DFT results

According to HSE06@PBE, Al3PAs2 (I-4m2) (+2.25% uniaxial strain along [100], other dimensions held) has a calculated VBM–CBM gap of 2.00 eV.

According to r2SCAN meta-GGA, monoclinic TaVMoO₈ (#8) (under 10 GPa pressure) has a calculated VBM–CBM gap of 1.33 eV.

According to WC, MgPb2S2Se (Immm) has a calculated VBM–CBM gap of 0.45 eV.

According to DFT (PBE), trigonal Cd₂SbBr (#156) has a calculated VBM–CBM gap of 0.00 eV.

According to PBEsol+D3(BJ), trigonal B₂Al₄AsPSb₄ (#156) has a calculated VBM–CBM gap of 0.00 eV.

According to DFT (PBEsol), orthorhombic ordered TiGa₀.₅Al₀.₅ (#65) (-0.75% uniaxial strain parallel to [010]) has a calculated VBM–CBM gap of 0.00 eV.

According to PBE+D3(BJ), hexagonal ZrMoS₄ (#187) (-1.6% uniaxial strain parallel to [0001]) has a calculated VBM–CBM gap of 0.00 eV.

According to DFT-LDA, ZrCd2 (I4/mmm) (-3% biaxial strain in the (001) plane) has a calculated VBM–CBM gap of 0.00 eV.